DFT results

Task: estimate the r2SCAN+rVV10 result for a two-dimensional (2D) nanosheet of orthorhombic FeGeOSe (space group #29) (thickness 1 layer) (remark: not the ground state).
Answer: largest spin moment on one atom 3.396 μB

Task: estimate the DFT-HSE06 result for a neutral vacancy on the antimony sublattice (site 2 of 3) in trigonal ordered AlAs$_{0.25}$Sb$_{0.75}$ (space group #156) (periodic cell with 72 atoms).
Answer: largest spin moment on one atom 0.061 μB

Q: What does DFT-r2SCAN give for Ga2V2O7 (space group C2/m)?
A: The largest spin moment on one atom is 0.824 μB.

Q: What does r2SCAN+rVV10 give for the (110) surface of RbCrCl3 (space group C2/c) (12.0 Å film) (remark: not the ground state)?
A: The largest spin moment on one atom is 3.578 μB.